Simulation summary

Compound & Space group & Case & Functional & Remark & Result \\
\hline
cubic diamond (C) & - & Hg at a substitutional site (Hg$_{\mathrm{C}}$), spin magnetic moments of 1 and 0 μB in charge states -1 and -2, respectively & HISS & such values missed their lab check & lattice relaxation energy in charge state -1, starting from the relaxed structure of charge state -2 0.13 eV; Huang–Rhys factor in charge state -1, starting from the geometry of charge state -2 3.4; effective phonon energy at charge -1, -1/-2 configuration coordinate 37 meV; lattice relaxation energy in charge state -2, starting from the relaxed structure of charge state -1 0.13 eV; Huang–Rhys factor in charge state -2, starting from the geometry of charge state -1 3.3; effective phonon energy at charge -2, -1/-2 configuration coordinate 37 meV \\
pair of neutral Tc and Sn atoms in vacuum & - & lowest electronic state found, unrestricted calculation & scalar-relativistic Hartree-Fock & unlike r2SCAN's & net number of unpaired spins at a separation of 0.4 Å 3; net number of unpaired spins at a separation of 0.45 Å 3; net number of unpaired spins at a separation of 1.4 Å 3; net number of unpaired spins at a separation of 1.6 Å 5 \\
low quartz (SiO$_{2}$) & - & F-Al pair (F$_{\mathrm{O}}$–Al$_{\mathrm{Si}}$), charge -1, spin 1/2, about C1 symmetry, nucleus: Si with 3 O at 1.63 to 1.65 Å, with the most spin & PBEsol on HSE06 geometries & this charge is never the stable one & atomic spin population (Voronoi partitioning) 0.513 electrons \\
interstitial oxygen in amorphous InGaZnO$_{4}$ quenched at 270 K/ps & - & at a site where it rests at charge 0 as a peroxide ion, with O bonded to Zn at 1.94 Å, Zn at 1.98 Å, and O bonded to Zn at 1.93 Å, In at 2.15 Å, Fermi level at the conduction band minimum, against ½O2 & HSE06 hybrid DFT & a learned potential made the glass; not checked against measurements, and a related check on crystals missed; a single hole may be bound too weakly; one site in one model & defect formation energy, q = -1 0.43 eV \\
CdTe & F-43m, #216 & (111) ISF, biaxially stretched by 2% in the plane, recurring with a period of 52 Å & HSE06 on r²SCAN geometries & not checked against measurements; a shift away from the gap comes only from the repetition & calculated decrease in band gap -0.013 eV; VBM shift relative to the perfect crystal -0.006 eV; ΔE$_{c}$ relative to the perfect crystal (positive = higher in energy) 0.007 eV \\
amorphous Si3N4 with 4.3 NH2 and 4.3 NH per nm² & - & MoCl5 adsorbed on a full inhibitor layer of methanesulfonic acid (bound by MeSO3H + NH2* → CH3SO3* + NH3; 3.4 per nm²), less one molecule per cell,, 1.16 nm² cell & transition-state theory on rev-vdW-DF2//r²SCAN+rVV10 & not checked against measurements; one patch of a glass that a learned potential made; the slab has a lower form; with estimated vibrations & Arrhenius parameter E$_{a}$ of molecular desorption at 400 °C 0.93 eV; 250 °C rate constant for desorption as the intact molecule, as log10(k/s⁻¹) 10.1; 400 °C rate constant for desorption as the intact molecule, as log10(k/s⁻¹) 12.1 \\
clean TiN(100) & - & reaction HfCpCl3 → C5H4Cl3Hf* + H* (by C-H scission, with the H going to the surface's N; HfCpCl3 = trichloro(cyclopentadienyl)hafnium), slab cell with a surface area of 1.16 nm² & r²SCAN+rVV10 & this method missed its lab check on barriers & barrier height measured from the adsorbed state 1.00 eV; transition-state level, with the zero of energy at the separated reactants -1.63 eV \\
ferroelectric orthorhombic HfO$_{2}$ & - & O-H pair (O$_{\mathrm{i}}$–H$_{\mathrm{i}}$), charge +1, at a 3-fold site of O, C1 symmetry, local vibrational mode: the highest of 4, mainly a stretch of O-H & PBEsol at r²SCAN's lattice & the structure may be metastable in r2SCAN & harmonic wavenumber ν̃ 3423 cm⁻¹ \\
gas-phase dissociative ionization e⁻ + Nb(NtBu)F3 → NbF3⁺ + NtBu + 2 e⁻ & - & - & r²SCAN-D4//ωB97X-D3(BJ) & not checked against measurements & reaction threshold energy from thermochemistry at 0 K 13.80 eV \\
otherwise Cl-covered Si(001)-2×1 & - & reaction AlCl3(g) → AlCl2* + Cl* (dissociative adsorption) at the two atoms of one dimer (bare Si and bare Si), 2.36 nm² cell & transition-state theory on RPBE//r²SCAN+rVV10 & r2SCAN+rVV10 missed its lab check on barriers & log_10 k(400 °C) for barrier crossing by the adsorbed reactant (k in s⁻¹) 12.2; log_10 k(600 °C) for barrier crossing by the adsorbed reactant (k in s⁻¹) 12.3; log_10 k(800 °C) for barrier crossing by the adsorbed reactant (k in s⁻¹) 12.4; log_10 k(1000 °C) for barrier crossing by the adsorbed reactant (k in s⁻¹) 12.4 \\
Ge-O bond breaking by H2O in the water-solvated GeCl$_{3}$-OGeH$_{3}$ cluster model of GeO$_{2}$ & - & associative pathway in pure water, 3 extra explicit H2O & ωB97M-V/SMD//B3LYP-D4 & this method missed its lab check & relative electronic energy of the pre-reactive complex (separated reactants set to zero) -24.7 kJ/mol; electronic energy of INT1 (adduct) relative to the isolated reactants -31.8 kJ/mol; ΔE$_{elec}$ of the H-transfer transition state TS2 vs. separated reactants -16.0 kJ/mol; electronic energy of the addition intermediate Int2 relative to the separated-reactant asymptote -36.5 kJ/mol; electronic energy change from the separated reactants to transition state 3 (hydrogen transfer) -19.3 kJ/mol; ΔE(IM3, adduct) relative to separated reactants -31.6 kJ/mol \\
amorphous In-Ga-Zn oxide (In:Ga:Zn = 1:1:4) & - & 12 O atoms (those within 4 Å of the defect) at an O vacancy holding one H (charge +1; as H on metal; the missing O was bonded to 1 Ga and 2 Zn; nearest metals Ga at 1.7 Å, Zn at 1.9 Å, Zn at 2.9 Å, Ga at 3.4 Å and Zn at 3.4 Å) & r2SCAN meta-GGA & not checked against measurements; a learned potential made the glass; without the cell's charged background, about 0.2 eV higher per unit of positive charge & mean O 1s binding energy shift in the initial-state approximation, relative to the same atoms without the defect 0.10 eV \\
rocksalt-structured GaN with 4.17% of its cation sites taken by Li and 8.33% by Zr & - & no applied stress, one SQS realization with cell contents Ga$_{42}$Zr$_{4}$Li$_{2}$N$_{48}$ & r2SCAN meta-GGA & the same calculation in r2SCAN+rVV10 missed its lab check & energy above the wurtzite phase 722.9 meV per formula unit \\
amorphous AlN & - & one Ne atom, at one cell's lowest site, centred 2.26 Å from the nearest atom of the undisturbed glass, closest contact Ne to N 2.39 Å & rev-vdW-DF2 on r²SCAN+rVV10 geometries & not checked against measurements; a learned potential made the glass & insertion energy (from the gas phase, negative when bound) 1.21 eV \\
clean Cu(111) surface & - & reaction [C4H9O3P]H* + Hf(NMe2)4 → [C4H9O3P]Hf(NMe2)3* + HNMe2 (Hf(NMe2)4 = tetrakis(dimethylamido)hafnium) at a full inhibitor layer of butylphosphonic acid (bound by BuPO3H2 → PC4H10O3* + ½ H2; 5.4 per nm²), slab cell with a surface area of 1.48 nm² & r²SCAN+rVV10 & not checked against measurements; from a constrained structure, not a true saddle & transition-state level, with the zero of energy at the separated reactants 2.24 eV; barrier height measured from the adsorbed state 2.78 eV \\
corundum (Al$_{2}$O$_{3}$) & - & interstitial Fe atom (Fe$_{\mathrm{i}}$), defect charge +1, electron spin 3/2, point symmetry close to C$_{i}$ & r²SCAN on HSE06 geometries & - & total spin population on the Al atoms -0.03 electrons; total spin population on the Fe atoms 2.75 electrons; total spin population on the O atoms 0.28 electrons \\
Ruddlesden-Popper Sr3Hf2O7 & - & (001) film at 0% biaxial strain, space group Cmc21, the ideal Ruddlesden-Popper cell's axes a ≤ b, single domain at 0 K and fixed strain & GGA-PBEsol & not checked against measurements & out-of-plane dielectric constant between fields of ±1 MV/cm 17.7; induced out-of-plane polarisation at a field of 1 MV/cm 1.48 μC/cm²; stored energy density at an out-of-plane field of 1 MV/cm 0.74 J/cm³ \\
dissociation of adsorbed BCl into adsorbed B and Cl on W(110) & - & - & optB88-vdW//rev-vdW-DF2 & not checked against measurements & Δ$_{r}$E for separately adsorbed species -0.51 eV \\
OH-covered Cu$_{2}$O(100) (5.6 bridging OH per nm²), a model for native Cu oxide & - & reaction Ru(tmm)(CO)3 → Ru(tmm)(CO)2* + CO (Ru(tmm)(CO)3 = tricarbonyl(trimethylenemethane)ruthenium) at a full inhibitor layer of 3-hexyne (bound by hexyne + H* → C6H11*; 2.8 per nm²), less one molecule per cell,, 1.43 nm² supercell, gas pressure 10 Pa & transition-state theory on rev-vdW-DF2//r²SCAN+rVV10 & not checked against measurements; with estimated vibrations & log10 of the net rate per site in s⁻¹ at 150 °C, ignoring competing reactions -18.4; log10 of the net rate per site in s⁻¹ at 250 °C, ignoring competing reactions -15.2; log10 of the net rate per site in s⁻¹ at 350 °C, ignoring competing reactions -13.1 \\
reaction NH* + O* → OH* + N* on Ru/Si-terminated CsCl-type RuSi(110) & - & - & r²SCAN+rVV10//rev-vdW-DF2 & not checked against measurements & Δ$_{r}$E for separately adsorbed species 0.84 eV \\
aqueous cleavage of the Si-O bond of SiF2-O in the ring SiF2O(SiH2O) (a cluster model of strained SiO2) by water & - & associative pathway in pure water, 3 extra explicit H2O & ωB97M-V/SMD//B3LYP-D4 & this method missed its lab check; rough, as its top isn't a saddle & ΔG‡ component at 25 °C from the electronic energy in vacuum -12.0 kJ/mol; contribution of implicit solvation to the free energy of activation at 25 °C -4.4 kJ/mol; zero-point correction to the Gibbs free energy barrier at 25 °C 4.6 kJ/mol; thermal enthalpy correction to ΔG‡ (excluding ZPE) at 25 °C 4.2 kJ/mol; activation entropy term −TΔS‡ at 25 °C 33.3 kJ/mol \\
pair of neutral Ni and Sr atoms in vacuum & - & lowest electronic state found, unrestricted calculation & scalar-relativistic r²SCAN & - & ⟨S²⟩(R = 2 Å) 0.00 \\
an isolated pair of neutral Na and Ta atoms & - & lowest electronic state found, relative to the separate atoms & scalar-relativistic PBE0 & not checked against measurements; lacks spin-orbit coupling, which matters here & interaction energy at a separation of 0.9 Å 140.2 eV; interaction energy at a separation of 1 Å 92.57 eV; interaction energy at a separation of 1.1 Å 62.22 eV; interaction energy at a separation of 1.2 Å 41.28 eV; interaction energy at a separation of 1.3 Å 27.20 eV; interaction energy at a separation of 1.4 Å 18.10 eV \\
non-crystalline Ga-Zn oxide of metal composition Ga:Zn = 1:1 & - & O atom (bonded to 1 Ga and 2 Zn; 3.47 Å from the defect) at an O vacancy holding two H (charge +2; as one H on metal and a hydroxyl; the missing O was bonded to 2 Ga and 1 Zn; nearest metals Ga at 1.7 Å, Ga at 2.1 Å, Zn at 2.2 Å, Zn at 3.3 Å and Zn at 3.5 Å) & r2SCAN meta-GGA & not checked against measurements; a learned potential made the glass; without the cell's charged background, about 0.2 eV higher per unit of positive charge; with the core hole its sign may differ & initial-state contribution to the O 1s binding energy shift from the average over O atoms in the defect-free film -0.31 eV; initial-state ΔBE(O 1s) vs. the same atom without the defect 0.10 eV \\